First-principles data

| Crystal | Symmetry | Theory | Result |
|---|---|---|---|
| Cu1 Ga1 O1 | C2/m, no. 12 | r²SCAN | atomic volume 11.4 Å³/atom |
| Ga3AlN4 | Pmn21 | G₀W₀@r²SCAN | theoretical difference between the direct and fundamental G0W0 band gaps without excitonic effects 0.00 eV |
| Sb2 Sn2 Sr1 | R-3m, no. 166 | r²SCAN with spin-orbit coupling | r2SCAN+SOC band gap 0.00 eV |
| Co1 O4 Pd1 Sr2 | P4/mmm, no. 123 | r²SCAN+U | max. atomic moment 2.41 Bohr magnetons; μ0M 0.00 T; min(E_non-FM) − EFM -37 meV per magnetic atom |
| CoPdAs | P-62m | r²SCAN | formation energy per atom -0.19 eV per atom |
| Fe1 In1 Mo1 O6 | P21, no. 4 | HSE | max. atomic moment 3.93 Bohr magnetons; μ0M 0.00 T; min(E_non-FM) − EFM -147 meV per magnetic atom |
| C2 Mn4 Mo1 | C2/c, no. 15 | r²SCAN | net spin moment 0.14 μB/atom |
| ScVMoO7 | Pnma | r²SCAN+rVV10 | formation energy per atom -2.69 eV per atom |